First-principles data

LiAu2ZnAl [No. 156] | r²SCAN | calculated energy gap: 0.00 eV
kagome-staircase nickel orthovanadate | PBEsol+DMFT | highest long-lived on-site d-electron moment in the paramagnetic (PM) phase: 1.841 μB | largest instantaneous d-shell moment m_inst: 1.890 μB
BaZn2Sn3 [No. 191] | SevenNet-0 (machine-learned potential) (remark: without LO-TO splitting) | ω_max(Γ): 121 cm-1
Zr4GaN2S [No. 187] | LDA | volume: 14.9 Å³ per atom
MoNi2Zn [No. 123] | LDA (VWN) | calculated energy gap: 0.00 eV
BaCu [P63/mmc] | vdW-DF3-opt2 | DOS near E_F (about ±0.4 eV): 0.774 states/eV per atom
YTaN2O [No. 42] | MACE-MPA-0 (machine-learned potential) | volume: 12.8 Å³ per atom
Y6Cr2InN3 [No. 12] | HSE (remark: not the ground state) | formation energy from the elements: -0.84 eV atom⁻¹
Rn [P63/mmc], at 3 GPa | HSE12s | calculated direct band gap: 5.804 eV
ZrTiAg [No. 123] | EAM (force field) | polycrystalline shear modulus in the Voigt-Reuss-Hill approximation: 29.68 GPa | Hill-averaged Young's modulus: 81.40 GPa | C11: 150.5 GPa | C12: 69.89 GPa | C13: 98.77 GPa | C33: 112.5 GPa
SrAgGaGe2 [No. 119] | HSE | calculated energy gap: 0.00 eV
Ag10InSn [No. 12], under biaxial strain of -3% in the (001) plane | HSE | volume: 18.3 Å³ per atom
ScZrRhCu [F-43m], +2.25% biaxial strain in the (001) plane | HISS | DOS near E_F (about ±0.2 eV): 0.548 states/eV per atom | average band velocity magnitude at E_F: 5.113 10⁵ m/s | energy difference ΔE with respect to the unstrained lattice: 11.49 meV per atom | mean biaxial stress (tension positive): 4.729 GPa
Ag2AlF5 [No. 71] | GGA-PBEsol (remark: doubtful) | hole conductivity effective mass (directional harmonic mean): 4.281 m0
GeSiCSn [No. 115] | LDA | DOS near E_F (about ±0.2 eV): 0.228 states/eV per atom
Sn2Ge3SSe4 [No. 160] | r²SCAN (remark: doubtful: it relaxed to a cell whose proportions differ from the given one's by over 8%) | hole conductivity effective mass (directional harmonic mean): 0.395 m0